First-principles data

Crystal	Space group	System	Method	Remark	Result	experimental value
Be-doped CuAlO$_2$ (10^15 cm⁻³) grown at 850 °C with an anion share of 1 and a Cu share of 1	-	-	HSE06 defect energies in mass-action equilibrium	an upper limit	base-10 logarithm of the compensating charge per cubic centimeter 12	-
fourfold-coordinated vacancy in ZrO$_2$ at Δμ(O) = −2 eV	-	-	HSE06	-	relaxation energy E$_{rel}$ of the first electron 1.18 eV; optical trap depth of the first electron 3.24 eV; effective correlation energy U_eff 0.373 eV; E$_{binding}$ 0.000 eV	-
LaIr3B2	P6/mmm	(11-21) surface	r2SCAN	-	surface energy γ 1.7 J/m^2	-
Yb$_3$SiO	Pnma, orthorhombic	(110) slab	r2SCAN+rVV10	-	surface energy γ 1.4 J/m^2	-
fourfold-coordinated vacancy adjacent to Sn and Nb in HfO$_2$ at Δμ(O) = −1 eV	-	-	HSE06	-	thermal ionization energy of the first trapped electron 2.96 eV; optical trap depth of the first electron 4.12 eV; effective correlation energy U_eff -0.240 eV	-
T1-pentamolybdenum trisilicide	-	-	r2SCAN+rVV10	-	volumetric mass density 8.28 g cm⁻³; energy relative to the most stable decomposition products -26 meV atom⁻¹; cohesive energy of the solid 5.97 eV per atom; total DOS at the Fermi energy 0.49 per eV per atom	density = 8.24 g/cm³ (tetragonal)
SnZnNi$_2$Sc$_4$	I4/mcm, tetragonal	-	r2SCAN	-	volumetric mass density 5.09 g cm⁻³; cohesive energy of the solid 4.28 eV per atom	-
MoPt2-type Pt$_2$V	Immm, orthorhombic	(001) slab	PBE	-	surface energy γ 2.2 J/m^2	-
Ag$_3$TeI	R3, rhombohedral	-	r2SCAN+rVV10	-	volume 26 A^3/atom	-
L12 TiPt3	Pm-3m	-	PBE	-	volumetric mass density 17.09 g cm⁻³; energy relative to the most stable decomposition products -78 meV atom⁻¹; cohesive energy of the solid 6.33 eV per atom; total DOS at the Fermi energy 0.28 per eV per atom	-
Al$_4$CoTc	P6$_2$22, hexagonal	-	r2SCAN	-	enthalpy of formation -0.4 eV per atom	-
RhTh	Cmcm, orthorhombic	-	r2SCAN	-	volume 23 A^3/atom	-
NaInW$_2$O$_8$ (sodium indium tungstate)	P2/c, monoclinic	-	r2SCAN	-	enthalpy of formation -2.3 eV per atom	-
CsTeF$_5$ (cesium pentafluorotellurate(IV))	Pnma, orthorhombic	-	r2SCAN	-	r2SCAN electronic dielectric constant 2.29	-
RhScSi	Pnma, orthorhombic	-	r2SCAN	-	enthalpy of formation -1.2 eV per atom	-
PdBa$_2$CsH$_5$	I4/mcm, tetragonal	-	r2SCAN	-	volume 20 A^3/atom	-